With r2SCAN+rVV10, we obtain for MgCp2 adsorbed on amorphous InGaZnO4 with 6.9 OH per nm² (0.86 intact molecules per nm²) (remark: partly dissociated, with a bond stretched by over 18%; one small patch, and a learned potential made the glass; the surface is metastable, as it has a lower form; a bond of the surface opens) a shortest bond from adsorbate C to surface In of 2.31 Å, a shortest bond from adsorbate Mg to surface O of 2.00 Å, a largest change in Mg-C bond length on adsorption of 2.123 Å and a largest change in C-C bond length on adsorption of 0.048 Å.